Simulation summary

Y3WB7 (space group Cmcm) by r2SCAN meta-GGA => shear modulus 157 GPa, E 363 GPa
Bi3In3S8 (space group R-3m) by r2SCAN+rVV10 => shear modulus 10 GPa, E 29 GPa
F10K4Zn3 (space group I4/mmm) by r2SCAN+rVV10 => shear modulus 32 GPa, E 83 GPa
Li2Ni3O8Sn (space group C2/m) by r2SCAN+U => shear modulus 64 GPa, E 164 GPa
HfTa5Mo6 (space group Immm) by r2SCAN meta-GGA => shear modulus 63 GPa, E 173 GPa
LiTaO2 (space group P63/mmc) by r2SCAN+rVV10 => shear modulus 124 GPa, E 303 GPa
copper disulfide (space group Pnnm) by r2SCAN meta-GGA => shear modulus 35 GPa, E 92 GPa
Mn15Ni16Y (space group Fm-3m) by r2SCAN meta-GGA => shear modulus 60 GPa, E 158 GPa
PbPd4Sb3 (space group Imm2) by r2SCAN meta-GGA => shear modulus 32 GPa, E 86 GPa
SiTi8 (space group C2/m) by GGA-PBEsol => shear modulus 63 GPa, E 163 GPa
BiTe3Zr4 (space group P-6m2) by r2SCAN+D4 => shear modulus 64 GPa, E 158 GPa
Fe2Sn13 (space group P-1) by r2SCAN meta-GGA => shear modulus 18 GPa, E 48 GPa
As2Ba2Cd (space group Ibam) by r2SCAN+rVV10 => shear modulus 18 GPa, E 48 GPa
C14 Laves phase Ag2K by r2SCAN meta-GGA => shear modulus 17 GPa, E 45 GPa
OZr6 (space group P-31c) by r2SCAN meta-GGA => shear modulus 46 GPa, E 123 GPa
Tl2CdTe2 (space group P21/c) by r2SCAN+rVV10 => shear modulus 11 GPa, E 27 GPa
C7Y4 (space group P2_1/c) by r2SCAN+rVV10 => shear modulus 69 GPa, E 174 GPa
Ni5Zn7Zr (space group Imm2) by r2SCAN meta-GGA => shear modulus 63 GPa, E 164 GPa
Cr3NRh (space group Pm-3m) by GGA-PBEsol => shear modulus 160 GPa, E 397 GPa
palladium monotelluride (space group P4_2/m) by r2SCAN meta-GGA => shear modulus 16 GPa, E 45 GPa
AlCoFe14 (space group Cmmm) by r2SCAN meta-GGA => shear modulus 79 GPa, E 206 GPa
hexagonal gallium(II) telluride by r2SCAN+rVV10 => shear modulus 17 GPa, E 42 GPa
AgNiTi4 (space group P4/mmm) by r2SCAN meta-GGA => shear modulus 56 GPa, E 146 GPa
SiV5 (space group Cmmm) by GGA-PBEsol => shear modulus 63 GPa, E 171 GPa